Relaxed structures from a DFT study of these cases:
- a single Mo adatom on β-Si3N4(10-10) with 4.5 NH2 and 4.5 NH per nm²
- a 2-atom Mo cluster on β-Si3N4(10-10) with 4.5 NH2 and 4.5 NH per nm²
- a 3-atom Mo cluster on β-Si3N4(10-10) with 4.5 NH2 and 4.5 NH per nm²
- a 4-atom Mo cluster on β-Si3N4(10-10) with 4.5 NH2 and 4.5 NH per nm²
- a 5-atom Mo cluster on β-Si3N4(10-10) with 4.5 NH2 and 4.5 NH per nm²
- a 6-atom Mo cluster on β-Si3N4(10-10) with 4.5 NH2 and 4.5 NH per nm²

They can include metastable forms and reference structures, such as a clean host or a free molecule. Learned potentials proposed many of the starting structures, and made any amorphous part.

A slab (H30Mo3N54Si36, net moment 2 μB), relaxed in r2SCAN+rVV10 with the first 48 atoms held:
123
Lattice="11.5584 0 0 -1.5723 11.451 0 0 0 27.6" pbc="T T F"
H 10.956 0.417 2
H 8.768 2.326 2
H 6.58 4.234 2
H 4.391 6.142 2
H 2.203 8.051 2
H 0.014 9.96 2
H 4.838 0.961 3.159
H 2.649 2.87 3.159
H 0.461 4.778 3.159
H 9.831 6.686 3.159
H 7.642 8.595 3.159
H 5.454 10.504 3.159
Si 10.872 0.317 3.477
Si 8.683 2.225 3.477
Si 6.495 4.134 3.477
Si 4.306 6.042 3.477
Si 2.118 7.951 3.477
Si -0.071 9.859 3.477
N 5.232 0.477 3.956
N 9.247 0.663 3.975
N 3.044 2.386 3.956
N 7.058 2.571 3.975
N 0.855 4.294 3.956
N 4.87 4.48 3.975
N 10.225 6.203 3.956
N 2.681 6.388 3.975
N 8.037 8.111 3.956
N 0.493 8.297 3.975
N 5.848 10.02 3.956
N 9.863 10.205 3.975
N 0.355 1.511 4.179
N 9.725 3.42 4.179
N 7.536 5.328 4.179
N 5.348 7.237 4.179
N 3.159 9.145 4.179
N 0.971 11.054 4.179
Si 1.998 1.186 4.629
Si -0.19 3.095 4.629
Si 9.18 5.004 4.629
Si 6.991 6.912 4.629
Si 4.803 8.82 4.629
Si 2.614 10.729 4.629
Si 6.138 1.516 4.997
Si 3.95 3.425 4.997
Si 1.761 5.333 4.997
Si -0.427 7.242 4.997
Si 8.943 9.15 4.997
Si 6.754 11.059 4.997
N 0.688 6.311 5.945
N 10.074 8.251 5.928
N 7.251 0.597 5.953
N 5.076 2.502 5.955
N 2.88 4.41 5.951
N 7.867 10.131 5.951
N 9.272 5.09 6.349
N 2.095 1.279 6.358
N -0.087 3.194 6.353
N 7.085 7.018 6.354
N 4.914 8.937 6.367
N 2.705 10.828 6.359
Si 3.2 0.344 7.315
Si 1.017 2.253 7.305
Si 10.396 4.173 7.294
Si 8.229 6.106 7.311
Si 6.017 7.974 7.303
Si 3.814 9.893 7.308
Si 7.351 0.709 7.681
Si 5.168 2.613 7.686
Si 2.968 4.521 7.683
Si 0.776 6.429 7.675
Si 10.139 8.306 7.669
Si 7.985 10.247 7.672
N 8.976 0.352 8.141
N 0.229 8.005 8.117
N 6.801 2.271 8.228
N 4.604 4.178 8.165
N 2.411 6.094 8.172
N 9.593 9.899 8.197
N 0.102 1.205 8.337
N 4.136 1.39 8.309
N 9.486 3.103 8.318
N 1.934 3.302 8.311
N 7.26 5.007 8.271
N -0.259 5.218 8.313
N 5.076 6.941 8.321
N 9.085 7.161 8.281
N 4.758 10.926 8.316
N 2.903 8.867 8.361
N 6.938 9.018 8.388
N 0.728 10.764 8.386
Si 10.04 1.537 8.811
Si 7.884 3.502 8.804
Si 5.668 5.391 8.787
Si 3.462 7.293 8.832
Si 1.263 9.17 8.838
Si -0.898 11.103 8.883
H 6.25 9.514 8.962
H 10.788 5.527 9.139
H 3.659 1.649 9.164
H 1.446 3.576 9.154
H 4.271 11.206 9.158
Mo 8.255 7.982 10.071
N 9.861 1.373 10.526
N 1.136 8.828 10.516
N 8.062 3.608 10.57
N 5.539 5.333 10.551
N 3.469 7.101 10.556
N -0.947 11.041 10.6
H 9.375 0.533 10.821
H 8.723 2.855 10.841
H 4.608 5.747 10.77
H 5.531 4.389 10.927
H 2.54 7.213 10.948
H 0.242 8.507 10.869
H 10.729 1.414 11.048
H 9.752 7.392 10.993
H 4.085 7.761 11.027
H 9.854 10.512 11.025
H -0.083 10.747 11.028
H 7.237 3.478 11.146
Mo 8.817 5.703 11.191
H 1.66 9.328 11.219
Mo 7.037 6.676 11.616

A slab (H30Mo4N54Si36, net moment 2 μB), relaxed in r2SCAN+rVV10 with the first 48 atoms held:
124
Lattice="11.5584 0 0 -1.5723 11.451 0 0 0 27.6" pbc="T T F"
H 10.956 0.417 2
H 8.768 2.326 2
H 6.58 4.234 2
H 4.391 6.142 2
H 2.203 8.051 2
H 0.014 9.96 2
H 4.838 0.961 3.159
H 2.649 2.87 3.159
H 0.461 4.778 3.159
H 9.831 6.686 3.159
H 7.642 8.595 3.159
H 5.454 10.504 3.159
Si 10.872 0.317 3.477
Si 8.683 2.225 3.477
Si 6.495 4.134 3.477
Si 4.306 6.042 3.477
Si 2.118 7.951 3.477
Si -0.071 9.859 3.477
N 5.232 0.477 3.956
N 9.247 0.663 3.975
N 3.044 2.386 3.956
N 7.058 2.571 3.975
N 0.855 4.294 3.956
N 4.87 4.48 3.975
N 10.225 6.203 3.956
N 2.681 6.388 3.975
N 8.037 8.111 3.956
N 0.493 8.297 3.975
N 5.848 10.02 3.956
N 9.863 10.205 3.975
N 0.355 1.511 4.179
N 9.725 3.42 4.179
N 7.536 5.328 4.179
N 5.348 7.237 4.179
N 3.159 9.145 4.179
N 0.971 11.054 4.179
Si 1.998 1.186 4.629
Si -0.19 3.095 4.629
Si 9.18 5.004 4.629
Si 6.991 6.912 4.629
Si 4.803 8.82 4.629
Si 2.614 10.729 4.629
Si 6.138 1.516 4.997
Si 3.95 3.425 4.997
Si 1.761 5.333 4.997
Si -0.427 7.242 4.997
Si 8.943 9.15 4.997
Si 6.754 11.059 4.997
N 7.259 0.604 5.934
N 5.06 2.5 5.948
N 10.051 8.225 5.947
N 7.88 10.14 5.931
N 2.875 4.418 5.955
N 0.688 6.325 5.955
N 2.1 1.269 6.356
N -0.082 3.177 6.359
N 9.295 5.096 6.359
N 7.122 7.014 6.359
N 4.916 8.919 6.362
N 2.721 10.824 6.355
Si 3.223 0.349 7.305
Si 1.039 2.259 7.31
Si 10.41 4.17 7.311
Si 8.223 6.076 7.314
Si 6.027 7.97 7.292
Si 3.854 9.934 7.331
Si 8.01 10.283 7.643
Si 7.351 0.706 7.667
Si 5.179 2.615 7.674
Si 2.992 4.541 7.688
Si 0.809 6.448 7.688
Si 10.168 8.352 7.67
N 9.026 0.404 8.083
N 9.622 9.931 8.137
N 6.819 2.29 8.152
N 4.628 4.182 8.159
N 2.441 6.114 8.199
N 0.226 8.017 8.167
N 4.127 1.418 8.29
N 1.935 3.335 8.299
N -0.256 5.249 8.298
N 5.119 6.916 8.318
N 9.079 7.186 8.301
N 2.898 8.844 8.303
N 6.883 9.121 8.32
N 4.786 10.956 8.335
N 0.142 1.223 8.386
N 9.502 3.139 8.376
N 7.323 5.045 8.375
N 0.751 10.776 8.381
H 6.081 9.775 8.526
Si 10.062 1.567 8.813
Si 5.677 5.371 8.834
Si 1.301 9.192 8.833
Si 7.862 3.473 8.851
Si 3.519 7.326 8.857
Si -0.877 11.097 8.855
H 2.169 2.978 9.215
H -0.025 4.891 9.214
H 9.274 6.869 9.242
H 4.242 1.154 9.263
H 4.679 9.108 9.724
N 5.444 5.254 10.543
N 1.281 8.932 10.544
Mo 7.155 8.883 10.547
Mo 4.818 11.071 10.504
N 9.907 1.391 10.579
N 7.758 3.305 10.56
N 3.516 7.232 10.632
N -1.024 10.916 10.553
H 5.527 4.319 10.919
H 3.81 6.297 10.921
H 10.817 1.188 10.989
H 9.494 2.244 10.962
H 7.214 2.55 10.971
H 2.579 7.464 10.97
H 0.362 8.914 10.965
H 9.824 10.32 10.97
H 6.003 5.893 11.105
H 1.884 9.552 11.082
H 7.823 4.107 11.167
H -0.26 11.11 11.18
Mo 6.933 11.133 11.244
Mo 5.045 8.84 11.316

A slab (H30Mo5N54Si36), relaxed in r2SCAN+rVV10 with the first 48 atoms held:
125
Lattice="11.5584 0 0 -1.5723 11.451 0 0 0 27.6" pbc="T T F"
H 10.956 0.417 2
H 8.768 2.326 2
H 6.58 4.234 2
H 4.391 6.142 2
H 2.203 8.051 2
H 0.014 9.96 2
H 4.838 0.961 3.159
H 2.649 2.87 3.159
H 0.461 4.778 3.159
H 9.831 6.686 3.159
H 7.642 8.595 3.159
H 5.454 10.504 3.159
Si 10.872 0.317 3.477
Si 8.683 2.225 3.477
Si 6.495 4.134 3.477
Si 4.306 6.042 3.477
Si 2.118 7.951 3.477
Si -0.071 9.859 3.477
N 5.232 0.477 3.956
N 9.247 0.663 3.975
N 3.044 2.386 3.956
N 7.058 2.571 3.975
N 0.855 4.294 3.956
N 4.87 4.48 3.975
N 10.225 6.203 3.956
N 2.681 6.388 3.975
N 8.037 8.111 3.956
N 0.493 8.297 3.975
N 5.848 10.02 3.956
N 9.863 10.205 3.975
N 0.355 1.511 4.179
N 9.725 3.42 4.179
N 7.536 5.328 4.179
N 5.348 7.237 4.179
N 3.159 9.145 4.179
N 0.971 11.054 4.179
Si 1.998 1.186 4.629
Si -0.19 3.095 4.629
Si 9.18 5.004 4.629
Si 6.991 6.912 4.629
Si 4.803 8.82 4.629
Si 2.614 10.729 4.629
Si 6.138 1.516 4.997
Si 3.95 3.425 4.997
Si 1.761 5.333 4.997
Si -0.427 7.242 4.997
Si 8.943 9.15 4.997
Si 6.754 11.059 4.997
N 2.866 4.403 5.939
N 0.693 6.33 5.938
N 10.058 8.23 5.941
N 7.863 10.136 5.939
N 7.253 0.604 5.96
N 5.069 2.504 5.956
N 7.12 7.037 6.349
N 4.91 8.911 6.348
N 2.1 1.253 6.368
N -0.069 3.185 6.365
N 9.311 5.109 6.358
N 2.707 10.809 6.362
Si 3.232 0.352 7.328
Si 1.037 2.246 7.315
Si 10.416 4.184 7.308
Si 8.22 6.096 7.287
Si 6.037 8 7.301
Si 3.845 9.892 7.301
Si 7.372 0.735 7.694
Si 5.201 2.639 7.688
Si 3.004 4.545 7.655
Si 0.831 6.484 7.66
Si 10.19 8.367 7.673
Si 7.992 10.27 7.659
N 4.621 4.21 8.127
N 2.459 6.122 8.119
N 0.289 8.067 8.096
N 9.648 9.966 8.065
N 9.01 0.382 8.165
N 6.835 2.31 8.231
N 4.135 1.439 8.295
N 9.516 3.131 8.345
N 1.927 3.354 8.295
N 7.286 5.04 8.283
N -0.163 5.217 8.341
N 9.17 7.124 8.296
N 6.965 9.052 8.284
N 4.753 10.965 8.285
N 0.143 1.237 8.413
N 5.143 6.96 8.352
N 2.959 8.848 8.356
N 0.773 10.791 8.456
H 0.547 4.536 8.68
Si 5.682 5.381 8.829
Si 3.522 7.278 8.843
Si -0.885 11.096 8.845
Si 10.053 1.571 8.85
Si 7.916 3.545 8.864
Si 1.343 9.203 8.858
H 9.552 6.524 9.104
H 2.132 3.037 9.235
H 4.268 1.165 9.258
H 6.667 9.152 9.258
H 4.762 10.771 9.277
Mo 8.202 7.538 10.437
N 5.57 5.036 10.513
N 3.424 7.115 10.542
N 9.885 1.374 10.553
N 7.958 3.661 10.626
N 1.419 9.065 10.626
N -1.11 10.844 10.588
Mo -0.43 5.558 10.725
H 9.646 11.442 10.839
H 4.627 4.891 10.85
H 2.347 8.696 10.87
H 9.215 0.744 10.97
H 8.429 2.863 11.041
H 7.001 3.741 10.98
H 2.71 6.532 10.975
H 6.057 5.696 11.126
H 4.25 7.232 11.114
H 1.282 9.951 11.1
H -0.34 11.213 11.142
H 10.319 2.009 11.214
Mo 9.002 5.6 11.351
Mo 9.714 8.785 11.451
Mo -0.005 7.572 11.617

A slab (H30Mo5N54Si36), relaxed in PBEsol with the first 48 atoms held:
125
Lattice="11.5584 0 0 -1.5723 11.451 0 0 0 27.6" pbc="T T F"
H 10.956 0.417 2
H 8.768 2.326 2
H 6.58 4.234 2
H 4.391 6.142 2
H 2.203 8.051 2
H 0.014 9.96 2
H 4.838 0.961 3.159
H 2.649 2.87 3.159
H 0.461 4.778 3.159
H 9.831 6.686 3.159
H 7.642 8.595 3.159
H 5.454 10.504 3.159
Si 10.872 0.317 3.477
Si 8.683 2.225 3.477
Si 6.495 4.134 3.477
Si 4.306 6.042 3.477
Si 2.118 7.951 3.477
Si -0.071 9.859 3.477
N 5.232 0.477 3.956
N 9.247 0.663 3.975
N 3.044 2.386 3.956
N 7.058 2.571 3.975
N 0.855 4.294 3.956
N 4.87 4.48 3.975
N 10.225 6.203 3.956
N 2.681 6.388 3.975
N 8.037 8.111 3.956
N 0.493 8.297 3.975
N 5.848 10.02 3.956
N 9.863 10.205 3.975
N 0.355 1.511 4.179
N 9.725 3.42 4.179
N 7.536 5.328 4.179
N 5.348 7.237 4.179
N 3.159 9.145 4.179
N 0.971 11.054 4.179
Si 1.998 1.186 4.629
Si -0.19 3.095 4.629
Si 9.18 5.004 4.629
Si 6.991 6.912 4.629
Si 4.803 8.82 4.629
Si 2.614 10.729 4.629
Si 6.138 1.516 4.997
Si 3.95 3.425 4.997
Si 1.761 5.333 4.997
Si -0.427 7.242 4.997
Si 8.943 9.15 4.997
Si 6.754 11.059 4.997
N 2.87 4.405 5.947
N 0.695 6.33 5.943
N 10.059 8.229 5.946
N 7.863 10.138 5.945
N 7.256 0.607 5.969
N 5.074 2.51 5.964
N 2.106 1.253 6.376
N -0.06 3.191 6.37
N 9.321 5.116 6.361
N 7.123 7.043 6.353
N 4.914 8.915 6.354
N 2.709 10.809 6.369
Si 3.241 0.358 7.346
Si 1.047 2.253 7.326
Si 10.431 4.2 7.319
Si 8.234 6.111 7.295
Si 6.049 8.012 7.312
Si 3.854 9.901 7.314
Si 7.381 0.744 7.708
Si 5.215 2.65 7.702
Si 3.018 4.556 7.666
Si 0.841 6.495 7.67
Si 10.195 8.374 7.685
Si 8.002 10.279 7.669
N 2.474 6.137 8.125
N 0.304 8.085 8.088
N 9.664 9.984 8.057
N 9.021 0.392 8.183
N 4.633 4.222 8.155
N 4.141 1.454 8.316
N 6.848 2.321 8.253
N 1.925 3.373 8.319
N 7.295 5.047 8.286
N 9.179 7.13 8.319
N 6.981 9.055 8.312
N 4.762 10.973 8.306
N 0.16 1.251 8.444
N 9.533 3.142 8.36
N -0.136 5.218 8.367
N 5.157 6.976 8.378
N 2.974 8.864 8.391
N 0.791 10.806 8.504
H 0.613 4.514 8.645
Si 10.065 1.583 8.874
Si 7.936 3.562 8.887
Si 5.701 5.398 8.859
Si 3.534 7.289 8.868
Si 1.349 9.205 8.891
Si -0.878 11.101 8.873
H 9.552 6.513 9.185
H 4.295 1.163 9.28
H 2.159 3.025 9.252
H 6.661 9.17 9.295
H 4.784 10.759 9.303
Mo 8.165 7.571 10.343
N 9.9 1.385 10.588
N 5.605 5.053 10.555
N 3.419 7.115 10.577
N -1.157 10.834 10.613
N 7.976 3.701 10.654
Mo -0.415 5.564 10.678
N 1.42 9.017 10.66
H 11.18 0.032 10.844
H 4.652 4.933 10.905
H 2.353 8.583 10.874
H 9.201 0.769 11.004
H 6.996 3.818 10.984
H 2.692 6.509 10.991
H 8.429 2.883 11.082
H 6.115 5.738 11.143
H 10.316 2.054 11.244
H 4.255 7.222 11.154
H 1.334 9.911 11.153
H -0.375 11.159 11.195
Mo 9.012 5.632 11.277
Mo 9.672 8.776 11.353
Mo -0.033 7.565 11.552

A slab (H30Mo5N54Si36), relaxed in rev-vdW-DF2 with the first 48 atoms held:
125
Lattice="11.5584 0 0 -1.5723 11.451 0 0 0 27.6" pbc="T T F"
H 10.956 0.417 2
H 8.768 2.326 2
H 6.58 4.234 2
H 4.391 6.142 2
H 2.203 8.051 2
H 0.014 9.96 2
H 4.838 0.961 3.159
H 2.649 2.87 3.159
H 0.461 4.778 3.159
H 9.831 6.686 3.159
H 7.642 8.595 3.159
H 5.454 10.504 3.159
Si 10.872 0.317 3.477
Si 8.683 2.225 3.477
Si 6.495 4.134 3.477
Si 4.306 6.042 3.477
Si 2.118 7.951 3.477
Si -0.071 9.859 3.477
N 5.232 0.477 3.956
N 9.247 0.663 3.975
N 3.044 2.386 3.956
N 7.058 2.571 3.975
N 0.855 4.294 3.956
N 4.87 4.48 3.975
N 10.225 6.203 3.956
N 2.681 6.388 3.975
N 8.037 8.111 3.956
N 0.493 8.297 3.975
N 5.848 10.02 3.956
N 9.863 10.205 3.975
N 0.355 1.511 4.179
N 9.725 3.42 4.179
N 7.536 5.328 4.179
N 5.348 7.237 4.179
N 3.159 9.145 4.179
N 0.971 11.054 4.179
Si 1.998 1.186 4.629
Si -0.19 3.095 4.629
Si 9.18 5.004 4.629
Si 6.991 6.912 4.629
Si 4.803 8.82 4.629
Si 2.614 10.729 4.629
Si 6.138 1.516 4.997
Si 3.95 3.425 4.997
Si 1.761 5.333 4.997
Si -0.427 7.242 4.997
Si 8.943 9.15 4.997
Si 6.754 11.059 4.997
N 0.694 6.331 5.95
N 7.864 10.137 5.948
N 7.254 0.604 5.971
N 5.069 2.504 5.967
N 2.867 4.404 5.95
N 10.058 8.229 5.952
N 2.099 1.251 6.378
N -0.068 3.186 6.376
N 9.314 5.112 6.369
N 7.124 7.038 6.359
N 4.91 8.91 6.357
N 2.707 10.808 6.372
Si 3.237 0.356 7.348
Si 1.043 2.252 7.335
Si 10.425 4.194 7.329
Si 8.228 6.105 7.31
Si 6.045 8.009 7.321
Si 3.852 9.898 7.32
Si 7.381 0.743 7.713
Si 5.211 2.648 7.707
Si 3.016 4.556 7.674
Si 0.841 6.495 7.681
Si 10.199 8.38 7.691
Si 8.002 10.282 7.675
N 4.636 4.224 8.148
N 2.473 6.137 8.143
N 0.301 8.082 8.122
N 9.662 9.983 8.083
N 9.024 0.398 8.185
N 4.141 1.447 8.321
N 6.848 2.322 8.252
N 1.933 3.364 8.324
N 7.301 5.054 8.328
N 9.178 7.135 8.335
N 6.976 9.061 8.311
N 4.763 10.97 8.311
N 9.532 3.146 8.389
N -0.152 5.226 8.378
N 5.161 6.976 8.399
N 2.974 8.864 8.403
N 0.159 1.254 8.463
N 0.788 10.807 8.507
H 0.569 4.535 8.704
Si 10.063 1.582 8.897
Si 7.928 3.554 8.911
Si 5.693 5.393 8.878
Si 3.535 7.29 8.89
Si 1.355 9.215 8.908
Si -0.876 11.105 8.893
H 9.595 6.544 9.138
H 4.242 1.192 9.303
H 2.142 3.04 9.272
H 6.667 9.168 9.294
H 4.747 10.792 9.317
Mo 8.173 7.552 10.47
N 9.879 1.366 10.607
N 5.559 5.019 10.566
N 3.428 7.116 10.598
N -1.127 10.831 10.639
N 7.956 3.662 10.685
N 1.42 9.054 10.685
Mo -0.408 5.534 10.788
H 4.603 4.852 10.888
H 2.357 8.671 10.925
H 9.626 11.444 10.888
H 9.195 0.727 11.012
H 6.983 3.741 11.027
H 2.72 6.505 11.027
H 8.421 2.848 11.1
H 6.031 5.679 11.204
H 4.255 7.253 11.18
H 1.292 9.948 11.169
H -0.35 11.186 11.211
H 10.31 2 11.284
Mo 9.001 5.596 11.382
Mo 9.679 8.77 11.47
Mo -0.009 7.541 11.639
